At the DFT (PBEsol) level, P substituting for O (site 2 of 3) in Sr2SnO4 (P42/ncm) (1 in 16) (remark: doubtful: the moment doesn't fit the electron count, so bands are partly filled on this k-mesh) shows a total spin magnetic moment of the cell of 0.750 Bohr magnetons and a maximum site-projected spin moment of 0.323 Bohr magnetons.
According to DFT (PBEsol), a substitutional Co atom (CoSb) in rhombohedral Sb (sublattice concentration 1/32) (remark: doubtful) has a substitution energy E_sub of 1.23 eV.
According to HSE06 hybrid DFT, a Ge-for-Ga substitution (GeGa) in GaMg2O6Pt (R3) (sublattice concentration 1/4) has a substitution energy E_sub of -1.21 eV.
At the HSE06 hybrid DFT level, the (111) surface of Ni8N (Fm-3m) (4.1 Å film) (remark: doubtful) shows a magnetic moment per atom of 0.80 μ_B/atom.
According to r2SCAN meta-GGA, the (10-10) surface of Y2Cu6Al (P-3m1) (13.9 Å film) has a vacuum work function of 3.15 eV.
At the rVV10 level, a freestanding sheet of AsSn (R3m) (2-layer-thick film) shows a cleaving energy of 0.45 J/m2.
According to SCAN, O8Si3Zr (Cmmm) has a calculated maximum bandgap in the neighbourhood of the Fermi energy of 3.475 eV and a calculated energy gap between occupied and unoccupied states of 3.475 eV.
At the r2SCAN meta-GGA level, the (101) surface of Pt2Ag3 (I4/mmm) (8.3 Å film) shows a surface energy σ of 1.31 J/m2.
At the r2SCAN meta-GGA level, neutral antisite Zn on the Al sublattice (ZnAl) (4-fold site) in Al3La2Pd4Zn (C222) (periodic cell with 30 atoms) shows an average outward breathing displacement of the defect's nearest neighbours of 0.032 Å and a largest host-atom relaxation distance of 0.036 Å.
At the r2SCAN meta-GGA level, Rb substituting for Cs in CsBF4 (Pnma) (1 in 4) shows a calculated maximum bandgap in the neighbourhood of the Fermi energy of 8.732 eV and a calculated energy gap between occupied and unoccupied states of 8.732 eV.
According to HISS, a (010)-oriented surface of AsFrLi2 (Pmmn) (thickness t = 14.1 Å) has an E_vac − E_VBM of 3.04 eV.
According to optB88-vdW, a (010)-oriented surface of CaCu2GaGe (Imm2) (thickness t = 12.2 Å) has a near-Fermi-level density of states (DOS, window half-width ≈ 0.2 eV) of 0.494 states/eV per atom.
According to HSE06 hybrid DFT, a (100)-oriented surface of Ag2AuSe4Si (I-42m) (thickness t = 5.8 Å) has a vacuum work function of 6.17 eV.
At the DFT-LDA level, a (11-20)-oriented surface of ordered In0.6Ga0.4P0.4Sb0.6 (R3m) (thickness t = 6.5 Å) shows an E_vac − E_VBM of 4.99 eV.
According to DFT (PBEsol), Sc5TiIn6 (Immm) has a ΔHf of -0.44 eV atom⁻¹.
At the HSE06 hybrid DFT level, FrTlCl3 (Fm-3m) shows a ΔHf of -1.40 eV atom⁻¹.
According to MGGAC, a (10-11)-oriented surface of MgZr2 (C2/m) (thickness t = 10.9 Å) has a near-Fermi-level density of states (DOS, window half-width ≈ 0.2 eV) of 0.885 states/eV per atom.
At the MACE-MPA-0 (machine-learned potential) level, Cd5STe4 (I4/m) shows a volume of 27.5 Å3/atom.
According to HSE06 hybrid DFT, a neutral vacant Pt site (VPt) in Al3Pt2Y (P-3m1) (vs. pure elements, 54 atoms/cell) (remark: doubtful: it includes the strain energy of another functional's geometry) has a formation enthalpy of 2.85 eV.
According to r2SCAN meta-GGA, a (10-10)-oriented surface of Al6Au3Sr2 (P-62m) (thickness t = 13.7 Å) has a surface energy σ of 1.03 J/m2.
At the r2SCAN meta-GGA level, a N-for-O substitution (NO) (site 3 of 4) in O7ScTi2Y (C2) (N doping level: 14.3%) (remark: doubtful) shows a maximum site-projected spin moment of 0.566 Bohr magnetons.
At the SevenNet-0 (machine-learned potential) level, AsCu5Pt6 (Immm) shows a lowest zone-center optical phonon frequency (negative if imaginary) of 58.11 cm⁻¹.
At the HSE06 hybrid DFT level, a neutral H interstitial in InGa2Al5N8 (C222) (32-atom cell, from the pure elements) (remark: doubtful: it includes the strain energy of another functional's geometry) shows a formation enthalpy of 3.00 eV.
At the r2SCAN meta-GGA level, a (111)-oriented surface of Ag3AuIn8 (Pm-3m) (thickness t = 7.6 Å) shows a calculated band gap Eg of 0.00 eV.
According to r2SCAN meta-GGA, P substituting for As in ZnIn2SnAs4 (I-42m) (1 in 16) has a substitution energy E_sub of 0.04 eV.
According to HSE06 hybrid DFT, neutral antisite Ga on the As sublattice (GaAs) (site 4 of 4) in As4Ga7P2Sb (Cm) (vs. pure elements, 42 atoms/cell) (remark: doubtful: it includes the strain energy of another functional's geometry) has a formation enthalpy of 2.57 eV.
At the DFT (PBEsol) level, a neutral Ga-on-Fe antisite (site 4 of 4) in Hf3Fe8Ga (Cm) (36-atom cell) shows an average outward breathing displacement of the defect's nearest neighbours of 0.031 Å and a largest host-atom relaxation distance of 0.079 Å.
At the DFT (PBEsol) level, a neutral vacant P site (Va_P) in CrVO4-type O4PV (Cmcm) (periodic cell with 36 atoms) (remark: not the ground state) shows a near-Fermi-level density of states (DOS, window half-width ≈ 0.4 eV) of 0.306 states/eV per atom, a spin polarization near the Fermi level of 99.85 %, a total spin magnetic moment of the cell of 7 Bohr magnetons and a maximum site-projected spin moment of 1.221 Bohr magnetons.
At the DFT (PBEsol) level, AuCu2Rh (P4/mmm) shows a volume of 13.6 Å3/atom.
According to HSE06 hybrid DFT, a (100)-oriented surface of Ca2Hf3O8 (C2/m) (thickness t = 5.2 Å) has a calculated band gap Eg of 4.39 eV.
According to HSEsol, a (10-10)-oriented surface of Ag3Pt2Sc3 (P-62m) (thickness t = 6.3 Å) has a calculated band gap Eg of 0.00 eV.
At the PBEsol+DMFT level, BNaO4Ti (I-4) shows a largest long-lived d-shell local moment in the paramagnetic state of 0.000 Bohr magnetons and an instantaneous d-shell moment (maximum over sites) of 1.221 Bohr magnetons.